Relaxed structures from a DFT study of the gas-phase abstraction Al(N(CH3)2)3 + F → Al(CH3NCH2)(N(CH3)2)2 + HF

They can include metastable forms and fragments. Learned potentials proposed many of the starting structures.

The reactants' complex (1 Al, 6 C, 1 F, 18 H and 3 N atoms, doublet), relaxed in ωB97X-D3(BJ):
29
pbc="F F F"
Al -0.128 0.694 0.716
C -1.072 -1.392 2.411
H -1.548 -1.108 3.372
H -1.433 -2.413 2.164
H 0.014 -1.464 2.594
N -1.351 -0.451 1.35
C -2.764 -0.325 1.073
H -3.211 -1.292 0.758
H -2.939 0.398 0.258
H -3.343 0.025 1.953
C 2.699 0.61 0.107
H 3.569 0.118 0.581
H 2.925 0.693 -0.976
H 2.597 1.62 0.526
N 1.496 -0.152 0.341
C 1.55 -1.498 -0.172
H 0.603 -2.019 0.025
H 2.371 -2.065 0.306
H 1.741 -1.514 -1.265
C 0.322 2.106 -1.769
H -0.347 2.581 -2.512
H 0.619 2.864 -1.032
H 1.224 1.767 -2.317
N -0.347 1.008 -1.115
C -0.78 -0.031 -2.016
H -1.497 0.371 -2.757
H 0.069 -0.458 -2.588
H -1.269 -0.841 -1.456
F 0.228 2.17 1.441
